Simulation summary

With r2SCAN on HSE06 geometries, we obtain for the complex formed by a Zr atom occupying an Al lattice site and a Ca atom occupying an Al lattice site (Zr_Al–Ca_Al) in α-Al2O3 (charge -1, spin 1/2, about C3 symmetry, nucleus: Al with 6 O at 1.84 to 2.01 Å, 3.53 Å from the atom with the most spin, mean of 3 alike) (remark: the isotropic part lacks core polarization) a ²⁷Al isotropic hyperfine coupling constant of 3.46 MHz and a ²⁷Al dipolar hyperfine coupling b (A_∥ = a_iso + 2b) of 0.59 MHz.